DFT results

According to r2SCAN+rVV10, a freestanding ZrO2 membrane with (110) faces and 6 cation layers, derived from the centrosymmetric Pbcn polymorph (indices in the a, b, c = 5.0, 5.6, 5.2 Å setting, adsorbate-free, no symmetry breaking allowed) (remark: not checked against measurements) has an energy of the uncleaved crystal above the bulk monoclinic phase (space group P21/c) of 142.5 meV per cation.